Calculated properties

Al3InN2As2 (P3m1, trigonal) was studied in PET-OMAD-S (machine-learned potential), where its ΔEf equals -0.38 eV/atom.

Within AM05, Zn2In (I4/mmm, tetragonal) is found to have a ΔEf of 0.14 eV/atom.

Al3Ga3Sb5As (P3m1, trigonal) was studied in r2SCAN, where its ΔEf equals -0.27 eV/atom.

Within SCAN+rVV10, Ga3BN3As (P3m1) is found to have a ΔEf of -0.50 eV/atom.

CdSiPAs (I212121, orthorhombic) was studied in PET-MAD-S 1.6 (machine-learned potential), where its ΔEf equals -0.23 eV/atom.

ZnMg2Se2Te (I-4m2, tetragonal) was studied in PET-OMat-S (machine-learned potential), where its ΔEf equals -0.92 eV/atom.

PdHfSi (C2/m, monoclinic) was studied in SOGGA, where its ΔEf equals -0.99 eV/atom.

K3O4F (I4/mmm, tetragonal) was studied in r²SCAN-L, where its ΔEf equals -1.35 eV/atom.

Within HSE06, NbTaGe3As (Cm, monoclinic) is found to have a ΔEf of -0.15 eV/atom.

Within RPA@r²SCAN, PtV5 (C2/m, monoclinic) is found to have a ΔEf of -0.30 eV/atom.

SrB2Te4 (Cccm, orthorhombic) was studied in PBEsol, where its ΔEf equals -0.26 eV/atom.

GaCu3Hf2 (R-3m, rhombohedral) was studied in PBEsol, where its ΔEf equals -0.23 eV/atom.

Within optB88-vdW, Sn2ZrBa3O9 (P-3m1, trigonal) (remark: doubtful: it includes the strain energy of another functional's geometry) is found to have a ΔEf of -2.91 eV/atom.

Within LDA, RhRu6Ti (Fm-3m, cubic) (remark: doubtful: it includes the strain energy of another functional's geometry) is found to have a ΔEf of -0.08 eV/atom.

Within r²SCAN+rVV10, PdYBa2O6 (Fm-3m, cubic) is found to have a ΔEf of -2.46 eV/atom.

Within PBEsol, RbMgBiBr6 (P312) is found to have a ΔEf of -1.38 eV/atom.

RhCo4 (I4/m, tetragonal) was studied in HSE06, where its ΔEf equals -0.21 eV/atom.

Within LDA, CuSbSn (P4/nmm, tetragonal) is found to have a ΔEf of 0.07 eV/atom.

Within WC, Al2SrB2O7 (R32, rhombohedral) (remark: doubtful: it includes the strain energy of another functional's geometry) is found to have a ΔEf of -2.86 eV/atom.

LiCuInAlTe2S2 (P1) was studied in PBEsol, where its ΔEf equals -0.64 eV/atom.

ZrTi2Sr3O9 (P-3m1, trigonal) was studied in r2SCAN, where its ΔEf equals -3.48 eV/atom.

Within r²SCAN+rVV10, Ba5Sb2OTe (P4/mmm) is found to have a ΔEf of -1.85 eV/atom.

ZrAl2N2 (R-3m, rhombohedral) was studied in rVV10, where its ΔEf equals -1.02 eV/atom.

TiGeSi (Imm2, orthorhombic) was studied in r2SCAN, where its ΔEf equals -0.26 eV/atom.